Within HSE06 on r2SCAN geometries, an O atom (bonded to 1 In, 1 Ga and 2 Zn; 3.18 Å from the defect) at an O vacancy holding one H (charge -1; as H on metal; the missing O was bonded to 1 Ga and 2 Zn; nearest metals Ga at 1.8 Å, Zn at 2.0 Å, Zn at 2.6 Å, Zn at 3.2 Å and Zn at 3.7 Å) in a-InGaZnO (In:Ga:Zn = 1:1:2) (remark: such values missed their lab check; a learned potential made the glass; it may ionize in a larger cell; metals trap two of the electrons, and in HSE06 such forms are almost never as stable as charge +1; includes a lasting rearrangement of the glass) is found to have a C_Q(¹⁷O) of 3.78 MHz.

Within HSE06 on r2SCAN+rVV10 geometries, wurtzite Ga0.75Sc0.25N with In on 4.17% of the cation sites (stress-free, one quasi-random Ga34Sc12In2N48 cell, lowest unconstrained path found for polarization reversal in 48 formula units) is found to have a theoretical bandgap energy (at the transition state) of 3.1 eV.

A full inhibitor layer of pinacolborane (bound by HBpin → BC6H12O2* + ½ H2) on bare Cu(111) (1.48 nm² cell, 2.7 molecules per nm²) was studied in rev-vdW-DF2//r2SCAN+rVV10 (remark: r2SCAN+rVV10 missed its lab check on layers' densities and losses), where its mean reaction energy, ΔE_rxn, per molecule equals -0.25 eV and its reaction energy for re-adsorption of the most weakly bound molecule equals -0.23 eV.

Within HSE06, Fe at the Si position in 4H-SiC (4H polytype, charge 0, spin 2, on the hexagonal site of Si, about Cs symmetry, nucleus: C with 3 Si at 1.86 Å and 1 Fe at 1.98 Å, 1.98 Å from the atom with the most spin) is found to have a ¹³C Fermi contact term a of 7.84 MHz, a dipolar part of the ¹³C hyperfine interaction, (A∥ − A_iso)/2 of 3.81 MHz, a spin density integrated over the atom's Voronoi cell of 0.150 electrons, a N_s↑ − N_s↓ in the atom's PAW sphere of 0.006 electrons and a PAW-sphere p spin population of the atom of 0.063 electrons.

ScPdGe [P6̄2m, #189] (r²SCAN geometry) was studied in HSE06 + Boltzmann transport with a constant mean free path (remark: the same calculation in r2SCAN missed its lab check), where its ordinary R_H at 295 K (H ∥ a, low-field limit, negative if electron-like) equals 0.190 ×10⁻¹⁰ m³/C, its 295 K low-field ordinary Hall coefficient (B along c, electrons negative, holes positive) equals 1.31 ×10⁻¹⁰ m³/C and its ordinary ⟨R_H⟩ (295 K, B → 0, orientation average) equals 0.562 ×10⁻¹⁰ m³/C.

Substitutional Pb solute on the Al site at a coherent (111) twin boundary in Al [Fm3̄m, #225] was studied in PBEsol on rescaled r2SCAN geometries (VASP) (remark: not checked against measurements), where its segregation energy at the site closest to the fault plane (negative = bound) equals -0.109 eV.

Within r2SCAN+rVV10, a full inhibitor layer of bis(dimethylamino)dimethylsilane (bound by SiMe2(NMe2)2 + H* → SiC4H12N* + C2H7N) on amorphous SiO2 with 4.1 OH per nm² (1.45 nm² cell, 2.1 molecules per nm²) (remark: one patch of a glass that a learned potential made; the slab has a lower form) is found to have a largest opening diameter after removal of the most weakly bound molecule of 6.1 Å, a fraction of surface area covered by the molecules' vdW spheres of 0.74, a maximum gap diameter, d_max of 4.0 Å and an average height of each molecule's highest atom above the surface of 3.8 Å.

a neutral P atom interacting with a neutral La atom in vacuum (lowest state identified, spin-unrestricted SCF) was studied in scalar-relativistic r2SCAN, where its ⟨S²⟩ value at R = 0.6 Å equals 2.01, its ⟨S²⟩ value at R = 0.7 Å equals 2.01, its ⟨S²⟩ value at R = 0.8 Å equals 2.01, its ⟨S²⟩ value at R = 0.9 Å equals 2.01, its ⟨S²⟩ value at R = 1 Å equals 2.01 and its ⟨S²⟩ value at R = 1.1 Å equals 2.01.

OH* + * → H* + O* on Si-terminated NiSi₂(111), with * a surface site was studied in rev-vdW-DF2, where its length of the breaking O-H bond in the transition state equals 1.48 Å, its magnitude of the imaginary vibrational wavenumber at the saddle point, slab kept rigid equals 1235 cm⁻¹, its total net Bader charge of the adsorbed species in the TS geometry equals -1.36 e and its ΔZPE‡ (forward) equals -0.17 eV.

Isopropoxodimethylaluminium adsorbed on a full inhibitor layer of butanethiol (bound by BuSH → C4H9* + S* + ½ H2; 2.7 per nm²), less one molecule per cell, on bare W(110) (1.48 nm² cell) was studied in r2SCAN+rVV10 (remark: not checked against measurements), where its energy of molecular adsorption, with negative values meaning bound equals -2.41 eV.

An N atom (bonded to 2 H and C, and to Hf of the surface; donating 2 H bonds to F) of intact adsorbed aniline on fluorinated monoclinic HfO₂(1̄11) with a surface F density of 18.3 × 10¹⁴ cm⁻² (adsorbed at a surface density of 0.76 × 10¹⁴ per cm²) was studied in r2SCAN ΔSCF on r2SCAN+rVV10 geometries (remark: its lab check passed, but had no case like this; the surface is metastable, as it has a lower form; a bond of the surface opens), where its E_B(N 1s) (adsorbate-free surface E_vac = 0, calibrated to one experimental line) equals 406.84 eV.

a neutral In atom interacting with a neutral Lu atom in vacuum (vs. E_cm, classical scattering on the repulsive part of V(r), lowest state found) was studied in scalar-relativistic PBE0 (remark: not checked against measurements), where its diffusion cross section at 100 eV equals 5.42 Å², its diffusion cross section at 300 eV equals 3.44 Å², its diffusion cross section at 1000 eV equals 1.98 Å² and its diffusion cross section at 3000 eV equals 1.12 Å².

Within ωB97M(2)//PBE0-D3(BJ), the gas-phase reaction MoO2(tBu-amd)2 + H2 → MoO2H(tBu-amd) + HtBu-amd (tBu-amd: N,N'-di-tert-butylacetamidinato) (remark: not checked against measurements) is found to have a molar enthalpy of reaction, Δ_rH_m, at 298 K of 57.8 kJ/mol.

W-site Al in amorphous WSi₂ (average over sites) was studied in RPBE on r2SCAN geometries (remark: not checked against measurements; a learned potential made the glass; some hops differ from the host atom's; sites were chosen for an easy hop of the host's atom), where its binding energy of the solute–V_W pair at neighbouring sites (positive = bound) equals 0.05 eV and its vacancy-hop activation energy relative to W self-diffusion (migration barrier difference minus binding energy) equals -1.32 eV.

A Ga atom (with a share of the trapped electrons; neighbours O at 1.86, 1.88 and 2.03 Å; nearest metal Zn at 2.42 Å; 1.43 Å from the defect) at an O vacancy (charge 0; the missing O was bonded to 1 Ga and 2 Zn; nearest metals Ga at 1.4 Å, Zn at 1.8 Å, Ga at 2.9 Å, Zn at 3.1 Å and Ga at 3.8 Å) in low-density amorphous structure of InGaZnO₄ at 5.53 grams per cubic centimetre was studied in r2SCAN ΔSCF (remark: not checked against measurements; a learned potential made the glass), where its Ga 2p chemical shift in binding energy, referenced to the average of all Ga sites in the defect-free film equals -0.79 eV.

Within RPBE on rescaled r2SCAN geometries, ZrB₂ [P6/mmm, #191] is found to have an E_f of -1.0 eV atom⁻¹. In experiments on it, the formation enthalpy is -323 kJ/mol (298 K).

A surface Ru atom (bonded to 2 H and 9 Ru, and to O of the adsorbate; level with the adsorbate-free surface's top heavy atom; one of 3 alike) beside intact adsorbed O2 on Ru(0001) with 1 ML of H in fcc sites (adsorbed at a surface density of 0.99 × 10¹⁴ per cm²) was studied in r2SCAN ΔSCF on r2SCAN+rVV10 geometries (remark: at best metastable, as a reacted form is lower; a bond of the surface opens), where its Ru 3d5/2 binding energy (referenced to the Fermi level, calibrated to one measured line) equals 279.97 eV, its Ru 3d5/2 core-level shift with respect to the substrate line equals -0.02 eV, its Ru 3d5/2 XPS shift due to initial-state effects, measured from the substrate's own peak equals 0.01 eV and its Ru 3d5/2 core-level shift from the substrate line (final-state part only) equals -0.03 eV.

Cleavage fracture on (112̄0) planes in TaN [P6̄m2, #187] (WC prototype, cleaved along a stepped path in a 2.88 Å by 10.17 Å cell) was studied in r²SCAN (remark: not checked against measurements; r2SCAN probably overstates the clean faces' magnetism), where its Griffith work of fracture after relaxation (both fracture surfaces together, lowest-energy structure identified by r2SCAN) equals 6.49 J/m².

O-deficient, Ho-doped monoclinic Hf₀.₅Zr₀.₅O₂ (P21/c), 6.25% of cation sites holding Ho and 1.56% of O sites empty for charge neutrality (zero stress, one Hf₁₅Zr₁₅Ho₂O₆₃ special quasirandom structure (SQS)) was studied in HSE06 (remark: not checked against measurements; 4f levels left out), where its theoretical bandgap energy (counting any defect levels) equals 5.3 eV.

Within r2SCAN on r2SCAN+rVV10 geometries, a Si atom (in Cl2HSi; bonded to H and 2 Cl, and to O of the surface) of reacted SiHCl3 (split into Cl2HSi (on O and Zr) and Cl (on Zr)) on bare monoclinic ZrO2(-111) (coverage 0.75 per nm²) (remark: other products may be lower) is found to have a ground-state Bader charge of Si of 2.90 e, a Bader charge on Si in the core-hole state, including the charge of the hole of 2.44 e and a screening electrons gained by the adsorbate with the core hole (Bader count, which overstates charge transfer) of 0.33.

solid Zr(C16H34N2O2)2 (C16H34N2O2 has SMILES CN(CCN(C)CC([O-])C(C)(C)C)CC([O-])C(C)(C)C) (molecular solid with P1̄ symmetry, 2-formula-unit primitive cell, idealized ordered version of a disordered crystal) was studied in rev-vdW-DF2, where its crystal density equals 1.232 g/cc.

Cleavage on the (310) plane of NiAl [Pm-3m] (cut between atomic planes 0.90 Å apart, with Ni and Al outermost on both sides) was studied in r2SCAN+rVV10 on r2SCAN geometries (remark: not checked against measurements; r2SCAN probably overstates the clean faces' magnetism), where its relaxed cleavage energy (sum over both faces, 1×1 cell) equals 5.23 J/m², its rigid W_sep (both faces together, unrelaxed) equals 5.49 J/m² and its critical stress σ_c for rigid cleavage, estimated at the r²SCAN peak-stress opening equals 29.6 GPa.

Within RPBE//rev-vdW-DF2, the reaction SiHCH2CHCH2* → SiCH2CHCH2* + H* on Co/Si-terminated CoSi2(110) (remark: not checked against measurements; the surface itself rearranges) is found to have a reaction energy E_rxn, non-interacting separate adsorbates of 0.00 eV.

the gas-phase reaction SiF3N(CH3)2 → SiF3NCH3 + CH3 was studied in r2SCAN-D4//PBE0-D3(BJ), where its 298 K enthalpy of reaction equals 335.2 kJ/mol.